Simulation summary

Calculations on monoclinic Bi2Sb2SeTe5 in #10 with DFT (LDA) yield a ΔE_mix vs. P2/m Sb4SeTe5 and P2/m Bi4SeTe5 of 3.721 meV per atom and a median optical transition energy of 1.747 eV.